VRb2SeCl5 (I4mm) by vdW-DF3-opt1 → volume 25.6 Å³/atom